Simulation summary

Ce(001) on YF3(001) (β-YF3 structure) by r²SCAN+rVV10 with HSE06 band edges -> n-type SBH 2.62 eV
Zn on ZnS(001) by r²SCAN with HSE06 band edges (remark: this method failed a lab check: a barrier's change between two contacts on one III–V crystal; this method failed a lab check: a barrier's change between two nitrides or other such compounds on Si or Ge) -> n-type SBH 1.20 eV, p-type SBH 2.16 eV
Im-3m Fe(110) on Pnma P2O5(100) by r²SCAN+rVV10 with HSE06 band edges (remark: this method failed a lab check: a barrier's change between two metals on one substrate) -> n-type SBH 0.829 eV, p-type SBH 6.78 eV
CoGa3 (001) (P4_2/mnm) deposited on AlSb (100) (F-43m) by r²SCAN+rVV10 with HSE06 band edges (remark: this method failed a lab check: a barrier's change between two metals on one substrate) -> n-type SBH 1.30 eV, p-type SBH 0.254 eV
LaSn3 (110) (Pm-3m) deposited on BN (0001) (P6_3/mmc), lattice match 2 by r²SCAN+rVV10 with HSE06 band edges (remark: this method failed a lab check: a barrier's change between two metals on one substrate) -> n-type SBH 1.52 eV, p-type SBH 4.00 eV
monolayer GaSe on In(001) by r²SCAN+rVV10 with HSE06 band edges (remark: this method failed a lab check: a barrier's change between two contacts, against spectra) -> n-type SBH 0.695 eV, p-type SBH 2.29 eV
Al (111) (Fm-3m) deposited on BN (0001) (P6_3/mmc) by r²SCAN+rVV10 with HSE06 band edges (remark: this method failed a lab check: a barrier's change between two metals on one substrate) -> n-type SBH 2.62 eV, p-type SBH 2.89 eV
Y3Si5 on ZnS(001) by r²SCAN with HSE06 band edges (remark: this method failed a lab check: a barrier's change between two contacts on one III–V crystal; this method failed a lab check: a barrier's change between two nitrides or other such compounds on Si or Ge) -> n-type SBH 0.468 eV, p-type SBH 2.89 eV
Al (110) (Fm-3m) deposited on ZnAl2O4 (110) (Fd-3m) by r²SCAN+rVV10 with HSE06 band edges (remark: this method failed a lab check: a barrier's change between two metals on one substrate) -> n-type SBH 2.38 eV, p-type SBH 3.65 eV
Ir (001)/corundum-type Al2O3 (11−20) by r²SCAN+rVV10 with HSE06 band edges -> n-type SBH 3.77 eV
Hf (0001) (P6_3/mmc) deposited on BAs (111)B (F-43m), lattice match 2 by r²SCAN+rVV10 with HSE06 band edges (remark: this method failed a lab check: a barrier's change between two metals on one substrate) -> n-type SBH 1.11 eV, p-type SBH 0.647 eV
NbAu2 (11-20) (P6/mmm) deposited on C (100) (Fd-3m) by r²SCAN+rVV10 with HSE06 band edges (remark: this method failed a lab check: a barrier's change between two metals on one substrate) -> n-type SBH 4.10 eV, p-type SBH 1.20 eV